First-principles data

Task: estimate the HSE06+D3 result for In5Ga3Te4Se4 (P3m1) (-1.5% biaxial strain in the (0001) plane, other dimensions held).
Answer: computed direct band gap 0.904 eV, energy difference ΔE with respect to the unstrained lattice 4.691 meV per atom and mean biaxial stress (tension positive) -1.496 GPa

Task: estimate the HSEsol result for C2N2Te3 (Pnma) (+2.4% biaxial strain in the (100) plane).
Answer: computed direct band gap 2.300 eV

Task: estimate the RS-DDH result for Lu3ScO6 (#148).
Answer: computed direct band gap 6.495 eV

Q: What does evGW@r²SCAN give for CdPb3Zn2O6 (#35)?
A: The computed direct band gap is 2.495 eV.

Task: estimate the r²SCANh result for C8H6N2O2S4 (#2) (at 6 GPa).
Answer: computed direct band gap 1.250 eV

Q: What does PBE0 give for BeCuGaSe3 (#9) (+1% biaxial strain in the (001) plane, other dimensions held)?
A: The computed direct band gap is 2.666 eV.

Q: What does hybrid DFT (HSE06) give for orthorhombic AgCNS (-1% uniaxial strain along [001])?
A: The computed direct band gap is 3.588 eV.

Task: estimate the hybrid DFT (HSE06) result for ordered ZnPbS0.5SeTe0.5 (#38).
Answer: computed direct band gap 1.686 eV and median optical excitation energy 4.657 eV

Q: What does DFT (r2SCAN) give for ZnTe (P63mc) (+2% biaxial strain in the (0001) plane)?
A: The computed direct band gap is 1.620 eV.
Experiment gives unstrained ZnTe (F-43m) a band gap of 2.3 eV (300 K).

Task: estimate the DFT (r2SCAN) result for a 2D sheet of GeBiSbTe4 (+3.6% biaxial strain in its plane).
Answer: computed direct band gap 0.417 eV

Q: What does hybrid DFT (HSE06) give for SnPt3S8 (#12)?
A: The computed direct band gap is 2.080 eV.

Task: estimate the LC-ωPBE result for C2HCl5 (#62).
Answer: computed direct band gap 12.41 eV